DFT results

* Li2PdGa in F-43m: r2SCAN phonon energy below which half of the resistivity at 77 K lies 11 meV
* Zn3TeO6 in R3: r2SCAN elastic constant (C11) 290 GPa, elastic constant (C12) 160 GPa, elastic constant (C13) 103 GPa, elastic constant (C33) 242 GPa, elastic constant (C44) 38.8 GPa, elastic constant (C14) 17.4 GPa